Task: estimate the r2SCAN+rVV10 result for initially bare α-Al2O3(0001), after replacing 7.3 O per nm² by 2 F each (1.37 nm² cell) (remark: a rebuilt layer, which a real surface needn't reach; from a provisional projection).
Answer: mean ICOHP of the intact Al–O back bonds before modification, for surface Al bonded to 2 F of the added atoms -5.43 eV and bond-averaged ICOHP for intact back bonds from surface Al with 2 added F to neighboring O, after modification -5.03 eV